Compound & Space group & Theory & Remark & Result \\
\hline
SbPO4 & Cmcm & r²SCAN & doubtful & electron effective mass m* 0.73 m_e \\
trigonal ZnCo$_{2}$Ge$_{2}$ & P-3m1 & HSEsol & without LO-TO splitting & highest-frequency Γ mode without LO–TO splitting 313 cm-1 \\
cubic Sn$_{2}$Ni & Fm-3m & r²SCAN & - & volume 20 A^3/atom \\
ScAuAg2 & I4/mmm & PBEsol & - & E$_{f}$ -0.4 eV/atom \\